Calculated properties

- amorphous HfO2 with 6.7 OH per nm², C atom (bonded to 2 O and C) of intact adsorbed tBuCOOH, coverage 0.84 per nm²: PBEsol ΔSCF on r²SCAN+rVV10 geometries (remark: not checked against measurements; one small patch, and a learned potential made the glass; at best metastable, as a reacted form is lower; less sure, as electrons probably drifted into a level that the hole pulls down) core-level C 1s binding-energy shift (relative to C bonded to 2 O and C in gaseous tBuCOOH) -1.17 eV
- a-SiO2 (4.1 Si-CH3/nm²), C atom (in CH3; bonded to 3 H, and to Si of the surface) of reacted AlMe3 (split into C2H6Al (on O) and CH3 (on Si)), surface coverage 0.69 nm⁻²: PBEsol ΔSCF on r²SCAN+rVV10 geometries (remark: not checked against measurements; one small patch, and a learned potential made the glass; other products may be lower) core-level C 1s binding-energy shift (relative to C bonded to 3 H and Al in gaseous AlMe3) -0.27 eV
- clean NiSi(010) (Pnma setting, b the shortest axis), C atom (bonded to N and 2 C) of intact adsorbed aniline, surface coverage 0.89 nm⁻²: PBEsol ΔSCF on r²SCAN+rVV10 geometries (remark: not checked against measurements; the thin slab distorts; the surface is metastable, as it has a lower form) core-level C 1s binding-energy shift (relative to C bonded to N and 2 C in gaseous aniline, after adding the adsorbate-free surface's work function) -0.98 eV
- pristine Ir(111), C atom (bonded to 3 H, and to Ir of the surface) of intact adsorbed CH3, surface coverage 0.98 nm⁻²: PBEsol ΔSCF on r²SCAN+rVV10 geometries (remark: not checked against measurements) core-level C 1s binding-energy shift (relative to C bonded to 4 H in gaseous CH4, after adding the adsorbate-free surface's work function) -2.55 eV
- pristine Mo(110), C atom (bonded to 3 C and Ru; C-C 1.41 to 1.50 Å, C-Ru 2.20 Å; one of 2 alike) of intact adsorbed (2,4-dimethylpentadienyl)(ethylcyclopentadienyl)ruthenium, surface coverage 0.89 nm⁻²: r²SCAN ΔSCF on r²SCAN+rVV10 geometries (remark: not checked against measurements; partly dissociated, with a bond stretched by over 18%) core-level C 1s binding-energy shift (relative to C bonded to 3 C and Ru in gaseous Ru(EtCp)(dmpd), 1.43, 1.43, 1.51 and 2.15 Å from its heavy neighbours, after adding the adsorbate-free surface's work function) -0.73 eV, initial-state part of the C 1s shift (relative to C bonded to 3 C and Ru in gaseous Ru(EtCp)(dmpd), 1.43, 1.43, 1.51 and 2.15 Å from its heavy neighbours, after adding the adsorbate-free surface's work function) 1.61 eV, final-state (screening) part of the C 1s shift (relative to C bonded to 3 C and Ru in gaseous Ru(EtCp)(dmpd), 1.43, 1.43, 1.51 and 2.15 Å from its heavy neighbours, after adding the adsorbate-free surface's work function) -2.34 eV
- bare RuAl(110) surface, C atom (bonded to 3 H and Al) of intact adsorbed AlMeCl2, surface coverage 1.00 nm⁻²: r²SCAN ΔSCF on r²SCAN+rVV10 geometries (remark: not checked against measurements; at best metastable, as a reacted form is lower) core-level C 1s binding-energy shift (relative to C bonded to 3 H and Al in gaseous AlMeCl2, after adding the adsorbate-free surface's work function) -2.67 eV, initial-state part of the C 1s shift (relative to C bonded to 3 H and Al in gaseous AlMeCl2, after adding the adsorbate-free surface's work function) -0.58 eV, final-state (screening) part of the C 1s shift (relative to C bonded to 3 H and Al in gaseous AlMeCl2, after adding the adsorbate-free surface's work function) -2.09 eV
- β-Ga2O3 in C2/m, C on O's site, charge +4, on the O site with 3 Ga at 1.84 to 1.94 Å, atom: C with 3 O at 1.28 to 1.30 Å, part of the defect: r²SCAN ΔSCF (remark: such values missed their lab check; less sure, as charge may have moved towards the hole) core-level C 1s binding-energy shift (relative to interstitial C at charge +4) -0.19 eV, final-state (screening) part of the C 1s shift (relative to interstitial C at charge +4) 0.15 eV
- Al2O3 (amorphous, 7.2 surface OH per nm²), C atom (in CHF2; bonded to H and 2 F, and to O of the surface) of reacted CF2 (turned into CH2F2O (with H2O from the slab, with no bond to the surface)), surface coverage 0.90 nm⁻²: HSE06 ΔSCF on r²SCAN+rVV10 geometries (remark: not checked against measurements; one small patch, and a learned potential made the glass; the surface is metastable, as it has a lower form; other products may be lower) core-level C 1s binding-energy shift (relative to C bonded to 2 F in gaseous CF2) -0.91 eV
- pristine Ru(0001), C atom (bonded to 2 H and 2 C; one of 2 alike) of intact adsorbed trimethyl(pyrrolidino)silane, surface coverage 0.99 nm⁻²: PBEsol ΔSCF on r²SCAN+rVV10 geometries (remark: not checked against measurements; the hole is probably overscreened in this small cell) core-level C 1s binding-energy shift (relative to C bonded to 2 H and 2 C in gaseous SiMe3(NC4H8), after adding the adsorbate-free surface's work function) -0.04 eV
- bare NiAl(110), C atom (bonded to 3 H and N; one of 8 alike) of intact adsorbed Sn(NMe2)4, coverage 1.08 per nm²: RPBE ΔSCF on r²SCAN+rVV10 geometries (remark: not checked against measurements; partly dissociated, with a bond stretched by over 18%) core-level C 1s binding-energy shift (relative to C bonded to 3 H and N in gaseous Sn(NMe2)4, after adding the adsorbate-free surface's work function) -1.11 eV
- (111)-oriented CoSi2 with a bare surface ending in the atomic planes Si, Co, Si, C atom (bonded to 3 H and Pt; 6.3 Å above the adsorbate-free surface's top heavy atom) of intact adsorbed Pt(MeCp)Me3, surface coverage 0.91 nm⁻²: PBEsol ΔSCF on r²SCAN+rVV10 geometries (remark: not checked against measurements; a charge-transfer final state, so the main line may lie higher) core-level C 1s binding-energy shift (relative to C bonded to 3 H and Pt in gaseous Pt(MeCp)Me3, after adding the adsorbate-free surface's work function) 0.03 eV
- Si(100)-(2×1), with one F on each dimer atom, C atom (in C5H5N; bonded to H, C and N) of reacted pyridine (inserted into a surface Si-Si bond), coverage 0.85 per nm²: PBEsol ΔSCF on r²SCAN+rVV10 geometries (remark: not checked against measurements; other products may be lower) core-level C 1s binding-energy shift (relative to C bonded to H, N and C in gaseous pyridine) -0.45 eV
- bare GaN(10-10) surface, C atom (in CH3; bonded to 3 H, and to Ga of the surface) of reacted InMe3 (split into CH3In (on Ga and N), CH3 (on N) and CH3 (on Ga)), surface coverage 1.01 nm⁻²: PBEsol ΔSCF on r²SCAN+rVV10 geometries (remark: not checked against measurements; other products may be lower) core-level C 1s binding-energy shift (relative to C bonded to 3 H and In in gaseous InMe3) -1.10 eV
- pristine W(110), C atom (in C2H6Al; bonded to 3 H and Al, and to W of the surface) of reacted AlMe2Cl (split into C2H6Al (on W) and Cl (on W)), surface coverage 0.88 nm⁻²: RPBE ΔSCF on r²SCAN+rVV10 geometries (remark: not checked against measurements; other products may be lower) core-level C 1s binding-energy shift (relative to C bonded to 3 H and Al in gaseous AlMe2Cl, after adding the adsorbate-free surface's work function) -1.75 eV
- (-111)-oriented monoclinic ZrO2 after surface hydroxylation (4.5 × 10¹⁴ OH/cm² in bridging sites), C atom (in C11H24HfN3; bonded to 3 H and N; one of 6 alike) of reacted HfCp(NMe2)3 (turned into C11H24HfN3 (with H from the slab, on O)), surface coverage 0.75 nm⁻²: HSE06 ΔSCF on r²SCAN+rVV10 geometries (remark: not checked against measurements; other products may be lower) core-level C 1s binding-energy shift (relative to C bonded to 3 H and N in gaseous HfCp(NMe2)3) -0.57 eV
- bare Cu(111), C atom (bonded to 3 H and C; 3.4 Å above the adsorbate-free surface's top heavy atom; one of 2 alike) of intact adsorbed AlEt3, coverage 1.14 per nm²: RPBE ΔSCF on r²SCAN+rVV10 geometries (remark: not checked against measurements) core-level C 1s binding-energy shift (relative to C bonded to 3 H and C in gaseous AlEt3, after adding the adsorbate-free surface's work function) -1.50 eV
- pristine Pt(111), C atom (in C3H9Si; bonded to 3 H and Si; one of 3 alike) of the adsorbed product of the step SiMe3(NMe2) → SiMe3* + NMe2*, surface coverage 0.94 nm⁻²: RPBE ΔSCF on r²SCAN+rVV10 geometries (remark: not checked against measurements; the program warned about the relaxation's electronic state; the product may have lower forms) core-level C 1s binding-energy shift (relative to C bonded to 3 H and Si in gaseous SiMe3(NMe2), after adding the adsorbate-free surface's work function) -0.95 eV